First-principles data

SrCsBr3(10-11) surface (space group R-3), 13.4 Å film
functional: r2SCAN
ionization energy: 6.19 eV

Al5Sb3Te3 (space group Pmm2), neutral Sb vacancy (V_{Sb}) (site 2 of 2), 44-atom cell
functional: MGGAC
net spin moment of the cell: 1 μB
largest spin moment on one atom: 0.156 μB

Pt3MnO8, freestanding sheet
functional: EV93
electron affinity: 5.28 eV

Ni3CoVSi7 (space group Amm2), Sb on the Si site (Sb_{Si}) (site 3 of 5), 1 in 14
functional: LDA
density of states within about 0.4 eV of the Fermi level: 0.447 states/eV per atom

CsCl-type CoSi, Au on the Co site (Au_{Co}), 1 in 16
functional: N12
substitution energy: 3.04 eV

Au9Ga2Bi (space group P6/mmm), Zn substituting for Ga, 1 in 6
functional: vdW-DF3-opt2
density of states within about 0.4 eV of the Fermi level: 0.297 states/eV per atom

CuAgS(100) surface (space group Pnma), 4.0 Å film
functional: HSE06
remark: doubtful
surface energy: 0.51 J/m2

PdAl3 (space group Pnma)
functional: r2SCAN+SOC
density of states within about 0.4 eV of the Fermi level: 0.246 states/eV per atom

Ti3ZrO (space group Pm-3m)
functional: r2SCAN
volume: 15.3 Å³/atom

Zn3CdSTe3 (space group Pmm2), neutral Cd vacancy (V_{Cd}), 32-atom cell
functional: HSE06
calculated widest gap near the Fermi level: 1.282 eV
calculated gap between filled and empty levels: 0.000 eV

LaCuRhGe2 (space group I-4m2), (100) surface, 6.3 Å film
functional: PBEsol
calculated band gap: 0.00 eV

Ir2Pt, (010) film, about 12 Å thick, with Rh for the outermost Ir
functional: HSEsol
density of states within about 0.2 eV of the Fermi level: 0.781 states/eV per atom

BiSb5SeTe8 (space group Cm), freestanding sheet, 2 layers
functional: r2SCAN+D3(BJ)
remark: doubtful
electron affinity: 4.25 eV

ZnCu2Sr2O2Se2(100) surface (space group I4/mmm), 4.0 Å film
functional: LDA
ionization energy: 3.20 eV

PtSrBa(11-20) surface (space group P3m1), 4.4 Å film
functional: r2SCAN
electron affinity: 2.31 eV

Ti5NbCo6 (space group C2/m), Cu substituting for Co (next to 5 Co, 2 Nb and 6 Ti), 1 in 12
functional: r2SCAN
substitution energy: 0.52 eV

Co5V2Ta(100) surface (space group I4/mmm), 9.0 Å film
functional: r2SCAN
work function: 4.55 eV

HgZn3Se4 (space group Pmn21)
functional: HSE06
energy of formation: -0.72 eV/atom

ZrHfO4 (space group P-4m2), Ta on the Hf site (Ta_{Hf}), under +1.2% of biaxial strain in the (001) plane, 25% Ta
functional: HSE06
calculated widest gap near the Fermi level: 4.256 eV
calculated gap between filled and empty levels: 0.679 eV
net spin moment of the cell: 1 μB
largest spin moment on one atom: 0.359 μB

CuNaRbAs (space group Ama2)
functional: r2SCAN
volume: 26.8 Å³/atom

Al2IrV (space group Fm-3m), Pd on the Ir site (Pd_{Ir}), 1 in 8
functional: r2SCAN
density of states within about 0.4 eV of the Fermi level: 0.381 states/eV per atom
spin polarisation near the Fermi level: 44.93 %
net spin moment of the cell: 22.88 μB
largest spin moment on one atom: 2.390 μB

Al7Ni3CoRh3 (space group P1), neutral Ni vacancy (V_{Ni}) (next to 8 Al, 2 Co and 4 Rh), 28-atom cell
functional: r2SCAN
mean outward shift of the defect site's first shell of neighbours: -0.022 Å
largest shift of a host atom: 0.102 Å

La2Pt3AgSi4 (space group P-4m2), neutral Si vacancy (site 1 of 3), 40-atom cell, from the pure elements
functional: MS1
remark: doubtful: it includes the strain energy of another functional's geometry
defect formation energy: 2.04 eV

La4Pt3Au (space group Pmm2), neutral La vacancy (next to 2 Au and 5 Pt), 32-atom cell
functional: r2SCAN+SOC
density of states within about 0.4 eV of the Fermi level: 0.710 states/eV per atom

Al2Co3Mn (space group P4/mmm)
functional: PBEsol
net moment: 0.70 μB/atom

Mo7W5(100) surface (space group C2/m), 20.0 Å film
functional: r2SCAN
work function: 4.66 eV

Y3IrNi2Al3 (space group P-62m)
functional: r2SCAN
energy of formation: -0.72 eV/atom

GaIn2P2Sb(010) surface (space group Imm2), 6.3 Å film
functional: r2SCAN
electron affinity: 4.25 eV

VNbCSn (space group P-6m2)
functional: TM
density of states within about 0.4 eV of the Fermi level: 0.647 states/eV per atom

NbTaHf2O8(010) surface (space group Cmm2), 10.2 Å film
functional: PBEsol
remark: doubtful: a label or description may not fit the structure that was computed
density of states within about 0.2 eV of the Fermi level: 0.509 states/eV per atom

Mg3Si2 (space group P4/mbm), Al on the Si site (Al_{Si}), 1 in 16
functional: HSE06
substitution energy: 0.32 eV

Al3InP4 (space group R3m), neutral P vacancy (V_{P}) (site 3 of 4), 32-atom cell
functional: r2SCAN
mean outward shift of the defect site's first shell of neighbours: -0.107 Å
largest shift of a host atom: 0.357 Å